Simulation summary

Crystal, Space group, System, Functional, Result
Ti6N, P-31m, "+1.5% biaxial strain in the (0001) plane, other dimensions held", DFT (PBEsol), calculated band gap Eg 0.0 eV
Co2BaGeP, I4mm, -, PBEsol+DMFT, max. long-lived d moment (PM state) 0.119 μ_B; largest unscreened (instantaneous) d-shell local moment 1.394 μ_B; quasiparticle mass enhancement 1/Z 1.240